formula	space group	case	method	result
TaWMo	I4mm	-	r2SCAN+rVV10	density of electronic states g(E) within roughly 0.2 eV on either side of the Fermi level 0.376 states/eV per atom; avg. Fermi velocity v_F 8.118 10⁵ m/s
HfTe2	P-3m1	two-dimensional crystal, thickness of 4 layers	PBE+D3(BJ)	density of electronic states g(E) within roughly 0.2 eV on either side of the Fermi level 0.285 states/eV per atom